DFT results

Calculations on NiPt4 in I4/m, tetragonal with DFT (LDA) yield a net magnetization of 0.11 μB/atom.
Calculations on BaCo3O5Sr in Amm2, orthorhombic with DFT (r2SCAN) (remark: doubtful: it relaxed to a cell whose proportions differ from the given one's by over 8%) yield a net magnetization of 0.54 μB/atom.
Calculations on CoO2Se2Sr2Zn in P3m1, trigonal (-1% uniaxial strain along [11-20]) with DFT-PBEsol (remark: not the ground state; doubtful: the k-mesh, or the interpolation on it, may be too coarse) yield a net magnetization of 0.37 μB/atom.
Calculations on Ag2BaMoS4 in I222, orthorhombic with DFT-PBEsol (remark: not the ground state) yield a net magnetization of 0.23 μB/atom.